{"compound": "a-InGaZnO4 at a low density of 4.75 g/cm³", "system": "O atom (bonded to 4 In; 3.36 Å from the defect) at interstitial H (charge -1; as H on metal; nearest metals Zn at 1.7 Å, In at 2.2 Å, In at 2.2 Å, Ga at 2.9 Å and In at 3.3 Å)", "method": "HSE06 on r²SCAN geometries", "remark": "such values missed their lab check; a learned potential made the glass; usually not the lowest form at this charge; includes a lasting rearrangement of the glass", "¹⁷O quadrupole coupling constant (C_Q) [MHz]": 3.96}